Calculated properties

| compound | system | functional | remark | net Mo deposition per ALD cycle at 100 °C [atoms/nm²] | net Si deposition per ALD cycle at 100 °C [atoms/nm²] | net Mo deposition per ALD cycle at 200 °C [atoms/nm²] | net Si deposition per ALD cycle at 200 °C [atoms/nm²] | net Mo deposition per ALD cycle at 300 °C [atoms/nm²] | net Si deposition per ALD cycle at 300 °C [atoms/nm²] |
|---|---|---|---|---|---|---|---|---|---|
| thermal ALD of MoSi2 on Mo/Si-terminated tetragonal MoSi2(110) from MoO2Br2, then SiH3Cl | doses: 10 Pa for 2 s then 100 Pa for 10 s, with 5 s purges | a mean-field microkinetic model on r2SCAN+rVV10//rev-vdW-DF2 (worse than guessing on published processes) | this model missed its lab check; some by-products' volatility is assumed; no growth of MoSi2, with solid SiO2 favoured; that may be false, as this functional puts deposition too far uphill | 0.00 | 0.00 | 0.0058 | 0.012 | 0.00 | 0.00 |